First-principles data

Crystal; Symmetry; Theory; Bulk modulus K [GPa]
orthorhombic CsClO2; Cmcm; r²SCAN; 17
tetragonal W3P; I-42m; r²SCAN; 309
Mg2AuZn; Cmcm; r²SCAN; 74
cubic La12Fe6Sn; Im-3; r²SCAN; 37